formula; case; theory; remark; energy of reaction with all species adsorbed separately [eV]
the reaction HCHO* → HCO* + H* on Mo(110) precovered with 10.7 O per nm²; 1.12 nm² cell; rev-vdW-DF2; "not checked against measurements; the layer rearranges into a lower form than its reference; the layer has a lower arrangement that the search missed"; -0.15